Simulation summary

| Crystal | Case | Theory | Remark | Transition-state energy relative to that on the clean surface, both referenced to the gas phase [eV] |
|---|---|---|---|---|
| the reaction H2* → 2 H* on Al-terminated Al3Ta(110) precovered with 2.9 I per nm² | 1.4 nm² cell | RPBE//rev-vdW-DF2 | the saddle is mainly another motion than the bond's breaking; it binds differently on the clean surface | -0.24 |
| the reaction chd* → cyclo[CH2CHCHCHCHCH]* + H* on Rh(111) precovered with 7.9 CO per nm² | 1.01 nm² cell, chd: 1,3-cyclohexadiene | r2SCAN+rVV10//rev-vdW-DF2 | the same calculation in rev-vdW-DF2 missed its lab check on clean surfaces' barriers; the slab's lower magnetic state isn't used; the clean surface's value is doubtful | 0.44 |
| SiH3CH3* → CH3* + SiH3* over NiSi(111) terminated by Ni and Si, CH2CHCH2 precoverage 1.7 nm⁻² | 1.16 nm² cell | rev-vdW-DF2 | this method missed its lab check on clean surfaces' barriers; the clean surface was searched harder than the layer; it binds differently on the clean surface | -0.42 |
| the reaction CH3CH(CH3)OH* → CH3CH(CH2)OH* + H* on Ru(0001) precovered with 3.1 Me-amd per nm² | 1.59 nm² cell, Me-amd: N,N'-dimethylacetamidinate | r2SCAN+rVV10//rev-vdW-DF2 | the same calculation in rev-vdW-DF2 missed its lab check on clean surfaces' barriers; the barrier may be too high, as the path starts above the reactants' lowest state; it binds differently on the clean surface; the clean surface's cell may differ in width | 1.22 |
| Si3H8* → SiH3SiH2SiH2* + H* on NbSi2(10-12), Si-terminated, 3.9 N(CH3)2 nm⁻² precoverage | 1.53 nm² cell | rev-vdW-DF2 | this method missed its lab check on clean surfaces' barriers; the surface itself rearranges; the layer rearranges into a higher form than its reference, and a lower one may exist; it binds differently on the clean surface | 1.08 |
| reaction Ir(hfac)(CO)2* → Ir(CO)2* + hfac* on Ir(111) precovered with 5.6 CO per nm² | 1.61 nm² cell, hfac: hexafluoroacetylacetonate | optB88-vdW//rev-vdW-DF2 | the same calculation in rev-vdW-DF2 missed its lab check on clean surfaces' barriers; DFT didn't follow the whole path; the clean surface's value is doubtful | 1.04 |
| splitting of surface-bound MoI4 into adsorbed MoI3 and one iodine adatom on the silicon-terminated (110) face of Mo3Si precovered with 7.4 chlorine atoms per square nanometer | 1.35 nm² cell | RPBE//rev-vdW-DF2 | the layer rearranges into a higher form than its reference, and a lower one may exist; it binds differently on the clean surface | 2.61 |
| HCOOH* → HCO* + OH* on the Mo(321) surface with 2.4 (Cp) nm⁻² preadsorbed | 1.67 nm² cell | r2SCAN+rVV10//rev-vdW-DF2 | the same calculation in rev-vdW-DF2 missed its lab check on clean surfaces' barriers; the layer has a lower arrangement that the search missed; the clean surface's cell may differ in width | 0.03 |
| reaction Sc(Me-amd)Cp2* → Sc(CH3NC(CH3)NCH2)Cp2* + H* on Al/Sc-terminated Al3Sc(111) precovered with 15.3 Al per nm² | 2.03 nm² cell, Me-amd: N,N'-dimethylacetamidinate | RPBE//rev-vdW-DF2 | the surface itself rearranges; the layer rearranges into a higher form than its reference, and a lower one may exist; the clean surface was searched harder than the layer; only an estimate, as no saddle converged | 0.38 |
| AlCl3* → AlCl2* + Cl* on RuAl(100), Al-terminated, 11.2 CO nm⁻² precoverage | 1.07 nm² cell | rev-vdW-DF2 | this method missed its lab check on clean surfaces' barriers; the saddle has no imaginary mode on a rigid slab; the layer rearranges into a higher form than its reference, and a lower one may exist; it binds differently on the clean surface; the clean surface's value is doubtful | 3.22 |
| the reaction SiH3N(CH3)2* → SiH2N(CH3)2* + H* on Si-terminated CoSi2(111) precovered with 2.7 Me-amd per nm² | 1.49 nm² cell, Me-amd: N,N'-dimethylacetamidinate | rev-vdW-DF2 | this method missed its lab check on clean surfaces' barriers; the layer has a lower arrangement that the search missed; the clean surface was searched harder than the layer; it binds differently on the clean surface; the clean surface's cell may differ in width; the clean surface's value is doubtful | 0.84 |
| splitting of surface-bound SiH2I2 into adsorbed SiH2I and one iodine adatom on the silicon-terminated (10-12) face of TaSi2 precovered with 9.2 chlorine atoms per square nanometer | 1.53 nm² cell | rev-vdW-DF2 | this method missed its lab check on clean surfaces' barriers; the layer has a lower arrangement that the search missed; the barrier may be too high, as the path starts above the reactants' lowest state; the surface itself rearranges; counts from the reactant's rearranged layer; the top may be too high, as its layer is in a higher form than the reactant's; may include a further rebuilding of the surface; the layer is metastable; DFT didn't follow the whole path; it binds differently on the clean surface | 3.19 |
| the reaction Pt(CH2CHCH2)2* → Pt(CH2CHCH2)* + CH2CHCH2* on Si-terminated PtSi(011) (axes b < a < c) precovered with 15.8 Si per nm² | 1.58 nm² cell | rev-vdW-DF2 | this method missed its lab check on clean surfaces' barriers; the barrier may be far too high, as the path may not begin at the reactant's lowest pose; the surface itself rearranges; the search may have missed a lower arrangement of the layer; it binds differently on the clean surface | 1.05 |
| dissociation of adsorbed SiH2I2 into adsorbed SiHI2 and H on Co/Si-terminated CoSi(100) with 5.1 preadsorbed I atoms per nm² | 1.17 nm² cell | r2SCAN+rVV10//rev-vdW-DF2 | the same calculation in rev-vdW-DF2 missed its lab check on clean surfaces' barriers; the layer rearranges into a higher form than its reference, and a lower one may exist; the search may have missed a lower arrangement of the layer; the slab's lower magnetic state isn't used; it binds differently on the clean surface; the clean surface's value is doubtful | 1.92 |
| reaction Al(CH3)2Cl* → Al(CH3)2* + Cl* on Al-terminated θ-CuAl2(001) precovered with 2.2 hfac per nm² | 1.83 nm² cell, hfac: hexafluoroacetylacetonate | RPBE//rev-vdW-DF2 | the layer has a lower arrangement that the search missed; the surface itself rearranges; counts from the reactant's rearranged layer; the top may be too high, as its layer is in a higher form than the reactant's; the search may have missed a lower arrangement of the layer; it binds differently on the clean surface; the clean surface's cell may differ in width | 1.68 |
| reaction Ti(N(CH3)2)2Cl2* → Ti(CH3NCH2)(N(CH3)2)Cl2* + H* on Si-terminated C54-TiSi2(111) precovered with 13.9 H per nm² | 1.36 nm² cell | rev-vdW-DF2 | this method missed its lab check on clean surfaces' barriers; the surface itself rearranges; may include a further rebuilding of the surface; it binds differently on the clean surface | 1.25 |